crystal; space group; system; method; lattice constant a [Å]; b-axis lattice constant [Å]; unit-cell parameter c [Å]; ρ_calc [g/cc]; avg. NN distance r_NN [Å]; minimum distance from S to its nearest neighbors [Å]
Bi₂YS₄Cl; C2/m, no. 12; P = 1.5 GPa; DFT-r2SCAN; 12.65; 3.954; 8.379; 5.814; 2.756; 2.679